Task: estimate the PBEsol result for CuMgO₂ (P6̄m2).
Answer: average DOS within approximately ±0.2 eV of the Fermi level 0.450 states/eV per atom and Fermi velocity averaged over the Fermi surface 2.893 10⁵ m/s

Task: estimate the PBEsol result for Ti2PdRuSi4 (Pm) (at 3 GPa).
Answer: average DOS within approximately ±0.2 eV of the Fermi level 0.648 states/eV per atom